Simulation summary

Calculations on Mg2SnSiAs4 (I-4) with mTASK yield a computed band gap of 2.25 eV.

Calculations on a Na-for-Ca substitution in CaMnF6 (Fm-3m) (sublattice concentration 1/4) with GGA-PBEsol yield a computed widest gap near the Fermi level of 1.993 eV and a computed gap between filled and empty levels of 0.000 eV.